NiCuAl (space group Imma), on the lattice of TiCuAl
functional: HSE06
mean density of states in a window of roughly ±0.2 eV centred on EF: 0.347 states/eV per atom

Sr2LaNbO6 (space group C2/m)
functional: HSE06
mass per unit volume: 5.537 g/cc
mean NN distance: 2.135 Å
lattice parameter a: 10.18 Å
b-axis lattice constant: 5.965 Å
lattice parameter c: 5.996 Å
conventional unit-cell parameter β: 124.1 deg

ZrRu2Zn (space group P4/mmm)
functional: BEEF-vdW
bulk modulus B: 173 GPa

TaMo4 (space group I4/m), +1.2% biaxial strain in the (001) plane
functional: EAM (force field)
elastic strain energy: 6.088 meV per atom
average in-plane normal stress (+ tensile, − compressive): 5.022 GPa

TiV4W (space group F-43m), -1% biaxial strain in the (001) plane
functional: PBEsol
lowest zone-centre optic mode frequency (negative when imaginary): 156.3 cm-1

LiTaRuSn (space group F-43m, no. 216)
functional: PET-MAD-S 1.6+D3(BJ) (machine-learned potential)
remark: without LO-TO splitting
maximum zone-center phonon frequency (no LO-TO splitting): 419 cm-1

ScPt2Cd (space group Fmmm, no. 69)
functional: HSE06
mean density of states in a window of roughly ±0.4 eV centred on EF: 0.277 states/eV per atom
max. Γ phonon freq. (computed cell): 274.0 cm-1

SNF (space group P-421c, no. 114), at 1 GPa
functional: r²SCAN+D3(BJ)
lowest zone-centre optic mode frequency (negative when imaginary): 60.29 cm-1